DFT results

Q: What does r2SCAN+rVV10 give for the reaction Si2H6(g) → SiH3* + SiH3* (dissociative adsorption) at the two atoms of one dimer (bare Ge and bare Ge) on 2×1-reconstructed Ge(001), otherwise Cl-terminated (2.56 nm² cell)?
A: The ZPE correction to the adsorption energy of the unreacted adsorbed state is 0.05 eV and the zero-point correction to ΔE_rxn, from the separated reactants to the product is 0.07 eV.

Task: estimate the r2SCAN+rVV10 result for the reaction O-H* + Ru(EtCp)(dmpd) → O-Ru(EtCp)* + Hdmpd (first ligand exchange; dmpd = 2,4-dimethylpentadienyl) on hydroxylated HfO2 (monoclinic) (-111), 2.3 terminal + 2.3 bridging OH/nm^2 (1.31 nm² cell).
Answer: ZPE correction to the adsorption energy of the unreacted adsorbed state 0.00 eV and zero-point correction to ΔE_rxn, from the separated reactants to the separated products -0.02 eV

Task: estimate the r2SCAN+rVV10 result for the etch step (*Ge)SiF3 + F2(g) → *GeF + SiF4(g) (F2 breaking the last Si-Ge back bond; once the site has reacted with 2 F2; Ge in place of three of the site's Si neighbours) on Si(100)-(2×1) surface with every surface dimer terminated by one F per atom (1.18 nm² cell).
Answer: ZPE correction to the adsorption energy before reaction 0.02 eV and change in zero-point energy from the separated reactants to the separated products 0.05 eV

Task: estimate the r2SCAN+rVV10 result for the reaction O-InMe2* + NH2 → O-InMe(CH2)* + NH3 (hydrogen abstraction by a radical; following O-H* + InMe3 → O-InMe2* + CH4; the grafted In is bonded to one O and one OH of the surface) on α-cristobalite SiO2(101) with a single-silanol density of 4.9 nm⁻² (1.63 nm² cell) (remark: no other adsorption site was searched).
Answer: ZPE correction to the pre-reaction adsorption energy 0.06 eV